Simulation summary

At the HSE06 ΔSCF on r²SCAN geometries level, a Zn atom (neighbours O at 1.91, 1.98 and 2.01 Å; H at 1.74 Å; nearest metal Ga at 2.91 Å; 1.74 Å from the defect) at an O vacancy holding two H (charge +2; as one H on metal and a hydroxyl; the missing O was bonded to 2 In, 1 Ga and 1 Zn; nearest metals In at 2.0 Å, Zn at 2.1 Å, Ga at 2.3 Å, In at 2.8 Å and Zn at 3.2 Å) in amorphous InGaZnO4 (remark: not checked against measurements; a learned potential made the glass; without the cell's charged background, about 0.2 eV higher per unit of positive charge) shows a Zn 2p core-level shift (CLS) from the mean Zn binding energy in the pristine film of 0.44 eV.

According to PBEsol, the band of the bend of SiH bonded to three Ge (one mode per cell) on Si0.5Ge0.5(100)-(2×1), with one H on each dimer atom (1.2 nm² cell) (remark: not checked against measurements; one random arrangement of the alloy) has an infrared intensity per cell for polarization perpendicular to the surface of 0.0 km/mol.

At the DD-r²SCAN level, a Se-on-O substitution in α-quartz SiO2 (in its lowest form at each charge) (remark: not checked against measurements) shows a relaxation volume in charge state 0 of 31.6 Å3, a slope of the defect formation energy versus biaxial strain in the (001) plane (tensile positive) for charge state 0 of -135 meV/%, a rate of change of the formation energy with uniaxial-stress tensile strain along [100], q = 0, lowest value over orientations of -93 meV/% and a strain derivative of the defect formation energy for uniaxial stress along [100] (tensile strain positive), charge state 0, maximum over defect orientations of -40 meV/%.

At the harmonic transition-state theory on optB88-vdW//rev-vdW-DF2 level, the surface reaction SiH2Cl2_ads → SiH2Cl_ads + Cl_ads on single-crystal Mo(111) (remark: the same calculation in rev-vdW-DF2 missed its lab check on barriers; it probably has a faster way to split) shows a 200 °C forward rate constant, log10(k/s⁻¹) of 11.9, a 300 °C forward rate constant, log10(k/s⁻¹) of 12.1, a 400 °C forward rate constant, log10(k/s⁻¹) of 12.2, a log10 of the reverse rate constant in s⁻¹ at 300 °C, per site at unit coverages of -5.9 and a log10 of the reactive sticking probability at 300 °C of 0.0.

At the r2SCAN level, an O atom (bonded to 1 Ga and 2 Zn at 1.82 to 1.92 Å) in amorphous Ga-Zn oxide (Ga:Zn = 1:2) (defect-free, quenched sample 2) (remark: such values missed their lab check; a learned potential made the glass; the sign means little, as η is near 1) shows a nuclear quadrupole coupling constant C_Q of ¹⁷O of 5.55 MHz and an electric-field-gradient (EFG) asymmetry η of 0.97.

At the B2GP-PLYP-D3(BJ)//ωB97X-D3(BJ) level, the gas-phase ion-pair formation e⁻ + MoEtCl → MoEt⁺ (rearranged) + Cl⁻ + e⁻ (remark: not checked against measurements) shows a 0 K thermochemical threshold energy of 7.53 eV.

At the r²SCAN+rVV10 level, polar orthorhombic (Pca21) Hf0.5Zr0.5O2 with uncompensated vacancies on 1.56% of the O sites ((001) film at -2% biaxial strain, one quasi-random Hf16Zr16O63 cell) (remark: not checked against measurements) shows a unit-cell parameter a of 5.144 Å, a b-axis length of 4.939 Å and a c of 5.124 Å.

At the scalar-relativistic r²SCAN level, an isolated pair of neutral Nb and Ba atoms (lowest electronic state found, spin-unrestricted) shows a ⟨S²⟩(R = 0.35 Å) of 0.75, a ⟨S²⟩(R = 0.4 Å) of 0.75, a ⟨S²⟩(R = 0.45 Å) of 3.76, a ⟨S²⟩(R = 0.5 Å) of 3.76, a ⟨S²⟩(R = 0.6 Å) of 1.17 and a ⟨S²⟩(R = 0.7 Å) of 3.79.

According to PBEsol, Fe on Ti(0001) in pseudomorphic registry (remark: the same calculation in r2SCAN+rVV10 missed its lab check on wetting; the slab's magnetism may be an artefact; a layer relaxed to another structure in this method; includes a change of the substrate itself) has a layer 1 addition energy per atom, relative to the equilibrium bulk metal (negative: wets) of 0.27 eV, an energy per atom to add ML 2, referenced to strain-free bulk metal of 0.54 eV, an energy per unit area to cover the bare substrate with one monolayer taken from the bulk metal of 0.59 J/m², a binding energy per atom of the first monolayer relative to free atoms (positive = bound) of 5.39 eV and an energy per atom to bury the first monolayer beneath the top substrate layer of -0.27 eV.

At the r²SCAN+rVV10//rev-vdW-DF2 level, WH2(cyclo[CCHCHCHCH])Cp adsorbed on W(110) (remark: the same calculation in rev-vdW-DF2 missed its lab check) shows a formation energy E_f with respect to solid tungsten and gaseous CH4 and H2 of 8.07 eV.

According to a collision-limit estimate on CCSD(T)//PBE0-D3(BJ), the gas-phase reaction GeCl2(NH2Me) → GeCl2 + MeNH2 (remark: not checked against measurements) has an upper-limit estimate of log10(k∞ / s⁻¹) at T = 200 °C of 6.7, an upper-limit estimate of log10(k∞ / s⁻¹) at T = 300 °C of 8.6 and an upper-limit estimate of log10(k∞ / s⁻¹) at T = 400 °C of 10.0.

According to B2GP-PLYP-D3(BJ)//ωB97X-D3(BJ), the gas-phase dissociative ionization e⁻ + Sn(OMe)4 → Sn(OMe)3⁺ + OCH3 + 2 e⁻ (remark: not checked against measurements) has a 0 K thermochemical threshold energy of 10.64 eV.

At the HSE06 on r²SCAN geometries level, an H atom (neighbours Zn at 1.69 Å (which has 3 O), Zn at 1.70 Å (3 O), In at 2.44 Å (5 O); nearest O at 2.94 and 3.05 Å) at an O vacancy holding two H (charge +2; as one H on metal and a hydroxyl; the missing O was bonded to 1 In and 3 Zn; nearest metals Zn at 1.9 Å, Zn at 1.9 Å, In at 2.4 Å, Zn at 2.5 Å and Zn at 3.0 Å) in non-crystalline In-Zn oxide of metal composition In:Zn = 1:3 (remark: such values missed their lab check, which had only other elements; a learned potential made the glass; the sign means little, as η is near 1) shows a NQCC C_Q for ²H of -0.045 MHz and an electric-field-gradient (EFG) asymmetry η of 0.97.

At the DD-RSH-CAM level, Ta on Hf's site in HfZrO4 [P21] (an ordered alloy) (remark: spin-orbit coupling matters here, and is left out; less sure for a partly filled d or f shell; this method missed its lab check) shows a (+/0) charge transition level above the VBM of 5.29 eV and a (+/0) charge transition level below the CBM of 1.45 eV.

According to DD-PBE0 on HSE06 geometries, a Cu-on-Ti substitution in rutile TiO2 [No. 136] (charge -1, spin 1, about D2h symmetry, nucleus: Cu with 6 O at 1.99 Å, part of the defect and with the most spin) (remark: not checked against measurements) has a copper-63 quadrupolar coupling constant of -16.4 MHz.

At the scalar-relativistic r²SCAN level, an isolated pair of neutral La and Lu atoms (lowest electronic state found, spin-unrestricted) shows a ⟨S²⟩(R = 1.5 Å) of 6.01, a ⟨S²⟩(R = 1.6 Å) of 6.01, a ⟨S²⟩(R = 1.8 Å) of 6.02, a ⟨S²⟩(R = 2 Å) of 0.00, a ⟨S²⟩(R = 2.2 Å) of 0.00 and a ⟨S²⟩(R = 2.4 Å) of 6.12.